Calculated properties

| Formula | Symmetry | Theory | Result |
|---|---|---|---|
| Ba2Y3Te6 | C2/m | r2SCAN+rVV10 | EF-referenced center of mass of the occupied Te 5p partial DOS -3.57 eV |
| Heusler ErPd2In | - | r2SCAN meta-GGA | ε2 at 3 eV excluding the intraband (Drude) term 5.1; ε2 at 5 eV excluding the intraband (Drude) term 8.4 |
| beta-ZnP2O6 | - | r2SCAN meta-GGA | incompressibility 35 GPa |
| C3H6LiO7P | P-1 | r2SCAN+rVV10 | rate of change of the band gap with pressure -77.0 meV/GPa; calculated hydrostatic deformation potential of the gap (dE_g/dlnV) 1.28 eV; calculated volume deformation potential of the minimum direct band gap 0.94 eV; inverse volume compressibility 16.6 GPa |